Simulation summary

Q: What does rev-vdW-DF2 give for a single F adatom on uncoated RuO2(110)?
A: The shortest distance to an Ru atom at the most stable adsorption site is 1.90 Å, the elevation above the unadsorbed surface's outermost atom at the energetically lowest site is 0.69 Å, the net Bader charge at the lowest-energy adsorption site is -0.57 e and the absolute Hirshfeld spin moment of the adatom at its most stable site is 0.00 μB.

Q: What does rev-vdW-DF2 give for a single Re adatom on uncoated RuAl(110)?
A: The d_min(adatom–Ru) at the saddle point of the lowest-energy hopping path is 2.24 Å, the z_TS − z_top(clean) for the lowest-barrier hop is 1.65 Å, the Bader charge at the saddle point of the lowest-barrier hop is -0.68 e and the size of the adatom's Hirshfeld spin moment at the activated state of the easiest hop is 0.00 μB.

Task: estimate the PBEsol result for a single Co adatom on Ru(0001) with Ge in a quarter of its top layer (remark: the added element's arrangement is assumed).
Answer: shortest distance to an Ru atom at the most stable adsorption site 2.32 Å, elevation above the unadsorbed surface's outermost atom at the energetically lowest site 1.52 Å, net Bader charge at the lowest-energy adsorption site 0.10 e and absolute Hirshfeld spin moment of the adatom at its most stable site 1.65 μB